According to harmonic transition-state theory on rev-vdW-DF2, cleavage of hydrogen from surface-bound SiH3Cl, with SiH2Cl and H both staying adsorbed, on NiSi2(111) terminated by silicon (remark: this method missed its lab check on barriers) has a base-10 logarithm of the forward reaction rate constant in s⁻¹ at 200 °C of 6.8, a base-10 logarithm of the forward reaction rate constant in s⁻¹ at 300 °C of 7.6, a base-10 logarithm of the forward reaction rate constant in s⁻¹ at 400 °C of 8.2, a log10 of the reverse rate constant in s⁻¹ at 300 °C, per site at unit coverages of 1.9 and a log10 γ at 300 °C, γ = reaction probability per gas-surface collision of -5.1.